With r2SCAN with HSE06's shift, we obtain for amorphous 44.9Ta₂O₅-55.1HfO₂ (mol%) (remark: a learned potential made the glass) a calculated optical band gap (Tauc) of 4.732 eV and an index of refraction (n) for 633 nm light of 2.083.
With r2SCAN with HSE06's shift, we obtain for amorphous 72.4SiO₂-19.5MgO-4.3B₂O₃-3.8Al₂O₃ (mol%) (remark: a learned potential made the glass) a calculated optical band gap (Tauc) of 6.689 eV and an index of refraction (n) for 633 nm light of 1.510.
Calculations on amorphous Si15Sn9Se76 with r2SCAN with HSE06's shift (remark: a learned potential made the glass; this method failed a lab check: Tauc gap, between like materials) yield a calculated optical band gap (Tauc) of 1.360 eV.
Calculations on amorphous Al₀.₉₅Si₀.₀₅O₁.₀₅₃N₀.₃₁₅ with r2SCAN with HSE06's shift (remark: a learned potential made the glass) yield a calculated optical band gap (Tauc) of 4.837 eV and an index of refraction (n) for 633 nm light of 1.764.
With r2SCAN with HSE06's shift, we obtain for amorphous 70.9Ta₂O₅-18.8HfO₂-10.3TiO₂ (mol%) (remark: a learned potential made the glass) a calculated optical band gap (Tauc) of 4.597 eV and an index of refraction (n) for 633 nm light of 2.099.
Calculations on amorphous Al₀.₅₈B₀.₄₂O₀.₉₁₃N₀.₃₉₁ with r2SCAN with HSE06's shift (remark: a learned potential made the glass) yield a calculated optical band gap (Tauc) of 5.247 eV and an index of refraction (n) for 633 nm light of 1.755.
With r2SCAN with HSE06's shift, we obtain for amorphous 30Ta₂O₅-23.8Nb₂O₅-27.7HfO₂-18.5GeO₂ (mol%) (remark: a learned potential made the glass) a calculated optical band gap (Tauc) of 4.412 eV and an index of refraction (n) for 633 nm light of 2.067.
With r2SCAN with HSE06's shift, we obtain for amorphous 78.5TiO₂-10.5Nb₂O₅-11ZnO (mol%) (remark: a learned potential made the glass) a calculated optical band gap (Tauc) of 4.079 eV and an index of refraction (n) for 633 nm light of 2.344.